Simulation summary

Compound, System, Functional, Remark, Result
"Ru(0001), with a quarter layer of O in hcp hollows (2×2)", "C atom (bonded to 2 H and 2 C) of intact adsorbed (2,4-dimethylpentadienyl)(ethylcyclopentadienyl)ruthenium, coverage 0.99 per nm²", r2SCAN ΔSCF on r2SCAN+rVV10 geometries, not checked against measurements, "initial-state part of the C 1s shift (relative to C bonded to 2 H and 2 C in gaseous Ru(EtCp)(dmpd), after adding the adsorbate-free surface's work function) 1.55 eV"
bare TiN(100) surface, "C atom (bonded to H and 2 N; C-N 1.32 to 1.34 Å) of intact adsorbed 1,2,4-triazole, surface coverage 0.86 nm⁻²", r2SCAN ΔSCF on r2SCAN+rVV10 geometries, not checked against measurements, "initial-state part of the C 1s shift (relative to C bonded to H and 2 N in gaseous triazole, 1.32 and 1.34 Å from its heavy neighbours, after adding the adsorbate-free surface's work function) 0.42 eV"
"O-covered Ir(111) (0.25 ML, fcc sites, 2×2)", "C atom (bonded to 3 H and C; one of 2 alike) of intact adsorbed iPrOH, surface coverage 0.98 nm⁻²", r2SCAN ΔSCF on r2SCAN+rVV10 geometries, not checked against measurements, "initial-state part of the C 1s shift (relative to C bonded to 3 H and C in gaseous iPrOH, after adding the adsorbate-free surface's work function) 1.19 eV"
Si-terminated bare CoSi2(111) surface (outermost trilayer Si-Co-Si), "C atom (bonded to 2 H and 2 C; one of 2 alike) of intact adsorbed BuSH, surface coverage 0.91 nm⁻²", r2SCAN ΔSCF on r2SCAN+rVV10 geometries, not checked against measurements, "initial-state part of the C 1s shift (relative to C bonded to 2 H and 2 C in gaseous BuSH, 1.52 and 1.53 Å from its heavy neighbours, after adding the adsorbate-free surface's work function) 0.87 eV"